gas-phase reaction AlF₃ + N₂H₄ → Al(NH₂NH)F₂ + HF | ωB97X-D3(BJ) | length of the reacting Al–F bond in the first reactant: 1.64 Å | BO_Mayer(Al–F) of the reacting bond in reactant 1: 1.15 | q_Hirshfeld(Al) in the first reactant: 0.86 e | R_H–N (reacting bond in reactant 2): 1.02 Å | second-reactant Mayer bond order for the H–N bond that undergoes reaction: 0.99
transition state for the gas-phase ligand-exchange reaction GaF₃ + AlH₃ → GaHF₂ + AlH₂F, reaction step 2 of 2 on the singlet potential energy surface | ωB97X-D3(BJ) | d(Al–F) for the bond formed by the reaction: 1.70 Å | Mayer bond order of the Al–F bond formed in the reaction: 0.87
complex of Al(C₂H₅)F₂ with Al(C₂H₅)₂F formed when AlF₃ and Al(C₂H₅)₃ exchange ligands in the gas phase, spin multiplicity 1 | ωB97X-D3(BJ) | Al–F separation for the bond that undergoes scission in the reaction: 1.81 Å | MBO(Al–F) for the bond broken during the reaction: 0.61 | Al–C separation for the bond that undergoes scission in the reaction: 4.18 Å | MBO(Al–C) for the bond broken during the reaction: 0.00 | d(Al–C) for the bond formed by the reaction: 1.93 Å | Mayer bond order of the Al–C bond formed in the reaction: 1.11
the gas-phase abstraction AlF3 + H → AlF2 + HF | ωB97X-D3(BJ) | length of the reacting Al–F bond in the first reactant: 1.64 Å | BO_Mayer(Al–F) of the reacting bond in reactant 1: 1.15 | q_Hirshfeld(Al) in the first reactant: 0.86 e
complex of RhHF₅ with AlH₂F formed when RhF₆ and AlH₃ exchange ligands in the gas phase, quartet state | ωB97X-D3(BJ) | d(Al–F) for the bond formed by the reaction: 1.65 Å | Mayer bond order of the Al–F bond formed in the reaction: 1.11
complex of TiClF₃ with AlCl₂F formed when TiF₄ and AlCl₃ exchange ligands in the gas phase, spin multiplicity 1 | ωB97X-D3(BJ) | d(Al–F) for the bond formed by the reaction: 1.78 Å | Mayer bond order of the Al–F bond formed in the reaction: 0.67
intermediate in the gas-phase ligand-exchange reaction SiF₄ + Al(CH₃)₂Cl → SiClF₃ + Al(CH₃)₂F, S = 0, new bonds formed and old bonds not yet broken | ωB97X-D3(BJ) | d(Al–F) for the bond formed by the reaction: 1.79 Å | Mayer bond order of the Al–F bond formed in the reaction: 0.63
complex of Ti(C₂H₅)F₃ with Al(C₂H₅)₂F formed when TiF₄ and Al(C₂H₅)₃ exchange ligands in the gas phase, spin multiplicity 1 | ωB97X-D3(BJ) | d(Al–F) for the bond formed by the reaction: 1.81 Å | Mayer bond order of the Al–F bond formed in the reaction: 0.58
gaseous AlFBr2⁺, doublet, cation of: dibromofluoroaluminium | ωB97X-D3(BJ) | aluminum–fluorine distance: 1.606 Å | distance from the aluminum centre to a ligand bromine atom: 2.255 Å | Br–Al–Br angle: 83 ° | angle between the Al–Br and Al–F bonds: 139 °
complex of TiF₃I with AlFI₂ formed when TiF₄ and AlI₃ exchange ligands in the gas phase, spin multiplicity 1 | ωB97X-D3(BJ) | d(Al–F) for the bond formed by the reaction: 1.78 Å | Mayer bond order of the Al–F bond formed in the reaction: 0.66
intermediate in the gas-phase ligand-exchange reaction AlF₃ + Al(CH₃)₃ → Al(CH₃)F₂ + Al(CH₃)₂F, S = 0, new bonds formed and old bonds not yet broken | ωB97X-D3(BJ) | Al–F separation for the bond that undergoes scission in the reaction: 1.78 Å | MBO(Al–F) for the bond broken during the reaction: 0.64 | Al–C separation for the bond that undergoes scission in the reaction: 2.19 Å | MBO(Al–C) for the bond broken during the reaction: 0.52 | d(Al–C) for the bond formed by the reaction: 2.04 Å | Mayer bond order of the Al–C bond formed in the reaction: 0.73
reactant complex (RC) for the ligand-exchange reaction WF₆ + Al(C₂H₅)₃ → W(C₂H₅)F₅ + Al(C₂H₅)₂F in the gas phase, spin multiplicity 1 | ωB97X-D3(BJ) | d(Al–F) for the bond formed by the reaction: 2.28 Å | Mayer bond order of the Al–F bond formed in the reaction: 0.11
the transition state of the gas-phase ligand exchange MoF6 + Al(C2H5)3 → Mo(C2H5)F5 + Al(C2H5)2F, singlet path | ωB97X-D3(BJ) | Al···F separation in the nascent bond: 1.99 Å | Mayer bond order of the incipient Al···F bond: 0.26
transition state for the gas-phase ligand-exchange reaction WF₆ + AlH₃ → WHF₅ + AlH₂F, reaction step 2 of 2 on the singlet potential energy surface | ωB97X-D3(BJ) | d(Al–F) for the bond formed by the reaction: 1.75 Å | Mayer bond order of the Al–F bond formed in the reaction: 0.73